Calculated properties

compound & system & theory & remark & zero-point energy E_ZP [eV] \\
\hline
gaseous Ru(CO)4(PH3)⁻ & doublet, anion of: tetracarbonyl(phosphine)ruthenium & ωB97X-D3(BJ) & the ion is at best metastable & 1.598 \\